Calculated properties

[DFT-PBEsol] VRh (#65), -0.8% uniaxial strain parallel to [001]: density of states within about 0.2 eV of the Fermi level = 0.823 states/eV per atom, mean Fermi velocity = 2.754 10⁵ m/s, energy relative to the unstrained cell = 1.018 meV/atom, uniaxial stress, positive in tension = -2.834 GPa
[DFT-HSE06] Pd3In (#221), -1.6% uniaxial strain parallel to [110]: lowest optical phonon at the zone centre (negative if imaginary) = 113.8 cm⁻¹